hexagonal lutetium manganite in P63cm by optB86b-vdW -> c33 348 GPa, c44 94.9 GPa, c66 53.9 GPa